Formula; Space group; Case; Theory; DOS within ~0.2 eV of EF [states/eV per atom]; Spin polarization near the Fermi level [%]; Largest single-site spin moment (m_max) [μB]
Pt5Cr3; P4/mmm; lattice fixed to that of V3Pt5; HSE06; 0.516; 35.98; 3.453